Computed values

crystal, symmetry, system, method, remark, calculated widest gap near the Fermi level [eV]
MgY2HfO6, P21/c, "P substituting for O (site 3 of 3), 1 in 24", r2SCAN0, doubtful, 2.849